Calculations on the TS of the silylation ZrF4(g) + Si2H6(g) → Zr(SiH3)F3(g) + SiH3F(g) (singlet pathway) with ωB97X-D3(BJ) yield a d(Zr–F) of the breaking bond of 2.25 Å, a Zr–F Mayer BO (bond being broken) of 0.27, a length of the Si-Si bond being cleaved of 2.68 Å, a Mayer bond order for the silicon–silicon bond being cleaved of 0.52, a d(Zr–Si) of the forming bond of 2.77 Å and a Mayer bond index for the forming Zr-Si bond of 0.53. With ωB97X-D3(BJ), we obtain for gaseous ZrF2(NMe2) (name: (dimethylamido)difluorozirconium) a distance between the central Zr atom and a coordinating F atom of 1.929 Å, a R_Zr–N of 2.006 Å, a θ_F-Zr-F of 126 deg and a ∠F–Zr–N of 117 deg. With ωB97X-D3(BJ), we obtain for gaseous ZrF2(NMe2)2⁺ (doublet, cation of: bis(dimethylamido)difluorozirconium) a distance between the central Zr atom and a coordinating F atom of 1.898 Å, a center-to-ligand d_min(Zr–N) of 1.974 Å, a longest centre–ligand distance r_max(Zr–N) of 2.200 Å, a θ_F-Zr-F of 124 deg, a smallest F–Zr–N bond angle of 103 deg and a ∠(F–Zr–N)_max of 112 deg. With ωB97X-D3(BJ), we obtain for the precursor complex in the gas-phase ligand metathesis of ZrF4 with SiH3N(CH3)2 yielding Zr(N(CH3)2)F3 and SiH3F (S = 0) a Zr–F distance (bond broken in the reaction) of 1.93 Å, a Mayer bond order (MBO) of the Zr–F bond cleaved during the reaction of 0.83, a Si–N distance (bond broken in the reaction) of 1.78 Å, a Mayer bond order (MBO) of the Si–N bond cleaved during the reaction of 0.86, a Zr–N separation for the bond created by the reaction of 2.43 Å and a zirconium-nitrogen bond order from Mayer analysis for the bond that the reaction forms of 0.30. With ωB97X-D3(BJ), we obtain for an intermediate formed when ZrF4 undergoes gas-phase ligand exchange with Al(C2H5)3 to yield Zr(C2H5)F3 and Al(C2H5)2F (singlet state, old and new bonds both present) a Zr–F distance (bond broken in the reaction) of 2.19 Å, a Mayer bond order (MBO) of the Zr–F bond cleaved during the reaction of 0.34, an Al–C distance (bond broken in the reaction) of 2.03 Å, a Mayer bond order (MBO) of the Al–C bond cleaved during the reaction of 0.73, a Zr–C separation for the bond created by the reaction of 2.60 Å and a zirconium-carbon bond order from Mayer analysis for the bond that the reaction forms of 0.35. Calculations on gaseous ZrF4(NHMe2) (name: (dimethylamine)tetrafluorozirconium) with ωB97X-D3(BJ) yield a distance between the central Zr atom and a coordinating F atom of 1.925 Å, a R_Zr–N of 2.421 Å, a min ∠F-Zr-F of 100 deg, a maximum F-Zr-F angle of 118 deg, a smallest F–Zr–N bond angle of 80 deg and a ∠(F–Zr–N)_max of 180 deg. With ωB97X-D3(BJ), we obtain for gaseous ZrF(NMe2)2 (name: bis(dimethylamido)fluorozirconium) a R_Zr–F of 1.940 Å, a distance between the central Zr atom and a coordinating N atom of 2.026 Å, a ∠F–Zr–N of 119 deg and a θ_N-Zr-N of 122 deg. Calculations on the entrance-channel complex of the gas-phase ZrF4 + SiH3 → ZrF3 + SiH3F abstraction (doublet spin state) with ωB97X-D3(BJ) yield a Zr–F distance (bond broken in the reaction) of 1.91 Å, a Mayer bond order (MBO) of the Zr–F bond cleaved during the reaction of 0.90, a Si–F separation for the bond created by the reaction of 3.28 Å and a silicon-fluorine bond order from Mayer analysis for the bond that the reaction forms of 0.00.